GGA-PBE run on Cr3Te2Se (11-20) surface (P-6m2), 7.6 Å film (remark: doubtful: it includes the strain energy of another functional's geometry) finished: surface energy = 0.3 J/m²
LDA run on Si5CGe4 (11-20) surface (R3m), 7.5 Å film (remark: doubtful: it includes the strain energy of another functional's geometry) finished: surface energy = 0.9 J/m²
GGA-PBEsol run on LaScSb (I4/mmm), (100) surface, 4.5 Å film finished: surface energy = 1.1 J/m²
SevenNet-l3i5 (machine-learned potential) run on In2GaSbAs2 (11-20) surface (P3m1), 4.4 Å film finished: surface energy = 0.4 J/m²
r²SCAN run on CoS2 (Pa-3), (001) surface, 8.1 Å film (remark: doubtful: it includes the strain energy of another functional's geometry) finished: surface energy = 0.4 J/m²
MACE-MPA-0 (machine-learned potential) run on La4N2Se3 (100) surface (Pnnm), 7.2 Å film finished: surface energy = 0.6 J/m²
r²SCAN+SOC run on ThPb (11-20) surface (R-3m), 3.5 Å film (remark: doubtful: it includes the strain energy of another functional's geometry) finished: surface energy = 0.9 J/m²
GGA-PBEsol run on CdZnTe2 (11-20) surface (P3m1), 8.8 Å film finished: surface energy = 0.2 J/m²
GGA-PBE run on ZnSnO3 (zinc metastannate) (C2/m), (001) face, 12.0 Å film finished: surface energy = 0.6 J/m²
GGA-PBEsol run on beta-ZrSi (Cmcm), (010) surface, 10.0 Å film (remark: doubtful: it includes the strain energy of another functional's geometry) finished: surface energy = 2.2 J/m²
SevenNet-l3i5 (machine-learned potential) run on WMoN2 (11-20) surface (P3m1), 5.6 Å film finished: surface energy = 1.9 J/m²
PET-MAD-S 1.6 (machine-learned potential) run on NiAs-type AuSn (11-20) surface, 6.5 Å film finished: surface energy = 0.7 J/m²
GGA-PBEsol run on Mo2Re (001) surface (Fmmm), 13.2 Å film finished: surface energy = 3.3 J/m²
r²SCAN run on LaNiBN (100) surface (P4/nmm), 7.5 Å film (remark: doubtful: it includes the strain energy of another functional's geometry) finished: surface energy = 1.7 J/m²
GGA-PBE run on BaFeCoAs2 (100) surface (I-4m2), 5.9 Å film (remark: doubtful) finished: surface energy = 1.2 J/m²
GGA-PBE run on Ru2CoSn (110) surface (Fm-3m), 4.3 Å film (remark: doubtful: it includes the strain energy of another functional's geometry) finished: surface energy = 1.4 J/m²